reaction ZrCpCl3* → ZrCl3* + (Cp)* on Si-terminated ZrSi2(021) (axes c < a < b)
functional: harmonic transition-state theory on optB88-vdW//rev-vdW-DF2
remark: the same calculation in rev-vdW-DF2 missed its lab check on barriers
base-10 logarithm of the forward reaction rate constant in s⁻¹ at 200 °C: -2.1
base-10 logarithm of the forward reaction rate constant in s⁻¹ at 300 °C: 0.6
base-10 logarithm of the forward reaction rate constant in s⁻¹ at 400 °C: 2.6
log10 of the backward rate constant in site⁻¹ s⁻¹ at 300 °C and unit coverages: 1.1
common logarithm of the reaction probability per molecule striking the surface from the gas at 300 °C: -4.2

amorphous multicomponent oxide with In, Ga and Zn cations in a mole ratio of 2:1:3, O atom (of a hydroxyl; neighbours Zn at 1.95 Å (which has 4 O), Zn at 2.03 Å (5 O), In at 2.40 Å (5 O); H at 0.970 Å; 0.97 Å from the defect) at interstitial H (charge -1; as a hydroxyl; nearest metals Zn at 2.5 Å, Zn at 2.5 Å, In at 2.7 Å, Ga at 2.7 Å and Zn at 3.2 Å)
functional: DFT-r2SCAN
remark: such values missed their lab check; a learned potential made the glass; it may ionize in a larger cell; metals trap two of the electrons, and in HSE06 such forms are almost never as stable as charge +1
C_Q(¹⁷O): -6.08 MHz
EFG asymmetry parameter η: 0.58

the reaction 1/3 Al(CH3)3(g) + 1/3 [CuCl]3(g) → Cu(s) + 1/3 AlCl3(g) + CH3(g)
functional: optB88-vdW//rev-vdW-DF2
remark: this method missed its lab check, putting depositions too far uphill
electronic energy of reaction: 0.54 eV
reaction free energy ΔG(T = 200 °C, pi = 1 bar for each gas): 0.09 eV
reaction free energy ΔG(T = 300 °C, pi = 1 bar for each gas): 0.01 eV
reaction free energy ΔG(T = 400 °C, pi = 1 bar for each gas): -0.07 eV

rearranged form of bare monoclinic HfO2(001), one impact of a neutral 25 eV Ar atom, incident along the normal, on a line that passes 1.65 Å from O 0.1 Å below the top and 1.17 Å from O 1.7 Å below the top, slab at 0 K, depths below the host's highest atom, negative above it
functional: r2SCAN molecular dynamics
remark: the total energy wasn't well conserved; one trajectory, not a mean
kinetic energy carried by the projectile 34.6 fs into the trajectory: 12.93 eV
kinetic energy carried by the projectile 40.8 fs into the trajectory: 9.73 eV
kinetic energy carried by the projectile 85.1 fs into the trajectory: 2.68 eV
kinetic energy carried by the projectile 143.1 fs into the trajectory: 1.89 eV
kinetic energy carried by the projectile 185.1 fs into the trajectory: 2.25 eV
kinetic energy carried by the projectile 242.1 fs into the trajectory: 2.34 eV

reaction Ru(tmm)(CO)3* → Ru(tmm)(CO)2* + CO* on Ru(10-15) precovered with 8.9 O per nm², 1.69 nm² cell, tmm: trimethylenemethane
functional: RPBE//rev-vdW-DF2
remark: the layer has a lower arrangement that the search missed; the barrier may be far too high, as the path may not begin at the reactant's lowest pose; the layer rearranges into a higher form than its reference, and a lower one may exist; the search may have missed a lower arrangement of the layer
ETS relative to the gas-phase reactant: 0.41 eV

added fluorine atom in amorphous Ru80P20, mean over cells, without zero-point energy
functional: DFT-r2SCAN
remark: not checked against measurements; a most stable site has a host atom moved to another place, and a lower one may have been missed; leaves out a cell with no converged saddle; for H in metallic glasses such barriers are mostly above the measured ones; a learned potential made the glass
Ea for diffusion: 2.03 eV

a Si dangling bond (backed by two O and one Si) near the interface of SiO2 on Si0.75Ge0.25(110) strained to Si, 1.4 Å into the amorphous SiO2 from interface 1, total charge 0, reaction: Si• + H2S → Si-SH + H
functional: HISS + transition-state theory with a kT/h prefactor
remark: one path at one site in one model; the bonds that change differ from those named; the released atom ends up bonded, not free; an end point may not be fully relaxed; more than one step, with one saddle converged; not checked against measurements
base-10 logarithm of the reverse rate constant (s⁻¹) including zero-point energy at 125 °C: -7.0
base-10 logarithm of the reverse rate constant (s⁻¹) including zero-point energy at 400 °C: 1.4

third transition state in the aqueous cleavage of the Si-O bond of Si(NH2)2(OH)-OSiH3 (a cluster model of silicon oxynitride) by HF with H3PO4, 3 further explicit waters, etchant at 1 mol/L, its parts already together, associative path; at this point: Si-O forms
functional: B3LYP-D4/C-PCM
Si–O_LG distance (LG: leaving group): 1.653 angstrom
magnitude of the imaginary frequency ν‡: 51 cm^-1
internuclear distance of the nascent Si–O bond: 2.733 angstrom
entering group–reaction centre–leaving group angle: 173 deg